Computed values

| Crystal | Symmetry | System | Functional | Remark | Result |
|---|---|---|---|---|---|
| BaCaZnCd | F4̄3m | on the lattice of BaCaZnIn | DFT-r2SCAN | - | average nearest-neighbor distance 3.458 Å; ⟨dNN⟩ (Cd site, 8-fold coordination) 3.458 Å |
| ZrRh₂ | P6₃/mmc | on the lattice of NbRh2 | DFT-r2SCAN | - | average nearest-neighbor distance 2.596 Å; ⟨dNN⟩ (Zr site, 11-fold coordination) 2.755 Å |
| Ca₂Ni₃As | R3̄m | on the lattice of Ca2Rh3As | DFT-r2SCAN | - | average nearest-neighbor distance 2.671 Å; ⟨dNN⟩ (Ni site, 12-fold coordination) 2.884 Å |
| SrCaPd2Ga2 | P-3m1 | on the lattice of SrCaAu2Ga2 | DFT-r2SCAN | - | average nearest-neighbor distance 2.849 Å; ⟨dNN⟩ (Pd site, 3-fold coordination) 2.641 Å |
| D022 VPd3 | I4/mmm | +3% shear strain between [100] and [001] | DFT-r2SCAN | - | average nearest-neighbor distance 2.696 Å; min. Pd–1NN distance 2.693 Å; maximum distance from Pd to its first-shell neighbors 2.785 Å |
| TiZrMoIr | F4̄3m | on the lattice of TiTaMoIr | DFT-r2SCAN | - | average nearest-neighbor distance 2.731 Å; ⟨dNN⟩ (Zr site, 8-fold coordination) 2.731 Å |
| HfAuCd₂ | F4̄3m | - | DFT-r2SCAN | - | average nearest-neighbor distance 2.933 Å; length of lattice vector a 6.773 Å; ⟨dNN⟩ (Cd site, 8-fold coordination) 2.933 Å |
| GeSiC | Imm2 | +3% uniaxial strain along [100], other dimensions held | DFT-r2SCAN | - | average nearest-neighbor distance 2.076 Å; min. C–1NN distance 2.019 Å; maximum distance from C to its first-shell neighbors 2.054 Å |
| nickel monoaluminide (NiAl) | Amm2 | on the lattice of AgAl | DFT-r2SCAN | - | average nearest-neighbor distance 2.386 Å; average distance from the Ni site to its first coordination shell 2.701 Å |
| Y5SbP4 | Immm | +2.25% shear strain between [010] and [001] | DFT-r2SCAN | - | average nearest-neighbor distance 2.843 Å; min. P–1NN distance 2.803 Å; maximum distance from P to its first-shell neighbors 2.925 Å |
| Ba₂BeN₂ | I4/mmm | +1.5% uniaxial strain along [100], other dimensions held | DFT-r2SCAN | - | average nearest-neighbor distance 2.005 Å; min. N–1NN distance 1.546 Å; maximum distance from N to its first-shell neighbors 1.546 Å |
| Ruddlesden-Popper Ba2SnO4 | I4/mmm | +2% uniaxial strain along [110], other dimensions held | DFT-r2SCAN | - | average nearest-neighbor distance 2.243 Å; min. Sn–1NN distance 2.063 Å; maximum distance from Sn to its first-shell neighbors 2.100 Å |
| AuSn | I4/mmm | - | DFT-r2SCAN | - | average nearest-neighbor distance 2.842 Å; length of lattice vector a 4.027 Å; cell parameter along the c axis 5.684 Å; ⟨dNN⟩ (Sn site, 10-fold coordination) 3.317 Å |
| AgGaGeSe₄ | I4̄ | on the lattice of AgGaSiSe4 | DFT-r2SCAN | - | average nearest-neighbor distance 2.416 Å; ⟨dNN⟩ (Ge site, 4-fold coordination) 2.371 Å |
| 3R-tantalum disulfide | R3m | +2% biaxial strain in the (0001) plane, other dimensions held | r2SCAN+D3(BJ) | - | average nearest-neighbor distance 2.484 Å; min. S–1NN distance 2.483 Å; maximum distance from S to its first-shell neighbors 2.485 Å |
| Au₃ZnGa₂ | P4/mmm | on the lattice of Ir3ZnGa2 | DFT-r2SCAN | - | average nearest-neighbor distance 2.603 Å; ⟨dNN⟩ (Au site, 8-fold coordination) 2.610 Å |
| ZrTiVS6 | Cm | on the lattice of ZrTiSnS6 | r2SCAN+D3(BJ) | - | average nearest-neighbor distance 2.407 Å; ⟨dNN⟩ (V site, 6-fold coordination) 2.427 Å |
| ScCu₂GaO₄ | P3̄m1 | +2.25% biaxial strain in the (0001) plane, other dimensions held | DFT-r2SCAN | - | average nearest-neighbor distance 1.911 Å; min. O–1NN distance 1.845 Å; maximum distance from O to its first-shell neighbors 2.065 Å |
| Au₂SiSe₃ | Cmc2₁ | on the lattice of Au2SiS3 | HSE06+D3 | - | average nearest-neighbor distance 2.314 Å; average distance from the Se site to its first coordination shell 2.348 Å |
| In₂Al₃As₅ | I4̄m2 | on the lattice of Ga2Al3As5 | DFT-r2SCAN | - | average nearest-neighbor distance 2.441 Å; ⟨dNN⟩ (In site, 4-fold coordination) 2.540 Å |
| CsPtH₂ | Cmcm | on the lattice of FrPtH2 | DFT-r2SCAN | - | average nearest-neighbor distance 2.085 Å; ⟨dNN⟩ (Cs site, 8-fold coordination) 3.343 Å |
| YTlGeCl₆ | P312 | on the lattice of YTlGeBr6 | DFT-r2SCAN | - | average nearest-neighbor distance 2.773 Å; ⟨dNN⟩ (Cl site, 2-fold coordination) 2.710 Å |
| hafnium triselenide (HfSe₃) | P2₁/m | +2.25% shear strain between [100] and [010] | r2SCAN+D3(BJ) | - | average nearest-neighbor distance 2.531 Å; min. Hf–1NN distance 2.706 Å; maximum distance from Hf to its first-shell neighbors 2.872 Å |
| AuPdSn | P4/nmm | on the lattice of AuInSn | DFT-r2SCAN | - | average nearest-neighbor distance 2.903 Å; ⟨dNN⟩ (Pd site, 8-fold coordination) 2.904 Å |
| CuC₂NH₂Br | P1̄ | +2.4% biaxial strain in the (010) plane, other dimensions held | r2SCAN+D3(BJ) | - | average nearest-neighbor distance 1.449 Å; min. H–1NN distance 1.083 Å; maximum distance from H to its first-shell neighbors 1.083 Å |
| antifluorite magnesium silicide | - | +2% uniaxial strain along [111], other dimensions held | DFT-HSE06 | - | average nearest-neighbor distance 2.748 Å; min. Si–1NN distance 2.748 Å; maximum distance from Si to its first-shell neighbors 2.792 Å |
| In3GaAl2As6 | Pmm2 | on the lattice of In3GaAl2Sb6 | DFT-r2SCAN | - | average nearest-neighbor distance 2.717 Å; ⟨dNN⟩ (As site, 4-fold coordination) 2.755 Å |
| GaSeF | C2/m | - | r2SCAN+D3(BJ) | doubtful | average nearest-neighbor distance 2.023 Å; length of lattice vector a 12.57 Å; average distance from the Ga site to its first coordination shell 1.811 Å |
| MgZnPb2As4 | I-4 | on the lattice of MgZnSn2As4 | DFT-r2SCAN | - | average nearest-neighbor distance 2.506 Å; ⟨dNN⟩ (Pb site, 4-fold coordination) 2.677 Å |
| AuBr | I41/amd | on the lattice of AuCl | DFT-r2SCAN | - | average nearest-neighbor distance 2.401 Å; ⟨dNN⟩ (Br site, 2-fold coordination) 2.401 Å |
| Mg3N2 | P63/mmc | -2.25% biaxial strain in the (0001) plane, other dimensions held | DFT-HSE06 | - | average nearest-neighbor distance 2.037 Å; min. N–1NN distance 1.949 Å; maximum distance from N to its first-shell neighbors 2.173 Å |
| TiSiO4 | I-4m2 | on the lattice of TiGeO4 | DFT-HSE06 | - | average nearest-neighbor distance 1.840 Å; ⟨dNN⟩ (Si site, 6-fold coordination) 1.846 Å |